Computed values

amorphous indium-gallium oxide (1:5 In:Ga), Ga atom (neighbours O at 1.85, 1.86, 1.88 and 1.90 Å; nearest metal Ga at 2.77 Å; 3.15 Å from the defect) at an O vacancy (charge +2; the missing O was bonded to 3 Ga; nearest metals Ga at 2.1 Å, Ga at 2.6 Å, Ga at 2.7 Å, Ga at 3.1 Å and Ga at 3.4 Å) by r2SCAN (remark: such values missed their lab check; a learned potential made the glass; includes a lasting rearrangement of the glass; the sign means little, as η is near 1) => ⁷¹Ga quadrupolar coupling constant C_Q 10.5 MHz, quadrupolar asymmetry parameter η<sub>Q</sub> 0.88
Si2N2O (Cmc21), N on O's site, charge 0, spin 1/2, about Cs symmetry by HSE06 => net spin magnetization summed over all N sites 0.98 electrons, net spin magnetization summed over all O sites 0.01 electrons, net spin magnetization summed over all Si sites 0.01 electrons
Si(100)-(2×1), with one Cl on each dimer atom, etch step Cl2(g) → Cl (held as an anion, near the surface but with no covalent bond to it) + Cl (on the site's own Si and its neighbour Ge), with the surface's Si-Ge (the named bond) parted (the first reaction of Cl2 near the Si-Ge dimer bond of (*Ge)2(*GeCl)SiCl; Ge in place of three of the site's Si neighbours), 1.18 nm² cell by transition-state theory on rev-vdW-DF2//r²SCAN+rVV10 (remark: r2SCAN+rVV10 missed its lab check on barriers; another bond may react more easily) => log10 of the rate per empty site in s⁻¹ for gas-phase reactant at 1 Torr crossing the barrier at 25 °C -3.6, log10 of the rate per empty site in s⁻¹ for gas-phase reactant at 1 Torr crossing the barrier at 250 °C -1.0, log10 of the rate per empty site in s⁻¹ for gas-phase reactant at 1 Torr crossing the barrier at 600 °C 0.5, log10 of the unimolecular rate constant in s⁻¹ at 25 °C, adsorbed state to transition state 3.3, log10 of the unimolecular rate constant in s⁻¹ at 250 °C, adsorbed state to transition state 6.9
amorphous indium-zinc oxide (5:1 In:Zn), O atom (of a hydroxyl; neighbours Zn at 2.01 Å (which has 4 O), In at 2.12 Å (5 O); H at 0.971 Å; 0.97 Å from the defect) at interstitial H (charge -1; as a hydroxyl; nearest metals Zn at 2.4 Å, Zn at 2.5 Å, In at 2.7 Å, In at 2.7 Å and In at 3.5 Å) by HSE06 on r²SCAN geometries (remark: such values missed their lab check; a learned potential made the glass; it may ionize in a larger cell; metals trap two of the electrons, and in HSE06 such forms are almost never as stable as charge +1; includes a lasting rearrangement of the glass) => ¹⁷O C_Q -6.68 MHz, quadrupolar asymmetry parameter η<sub>Q</sub> 0.53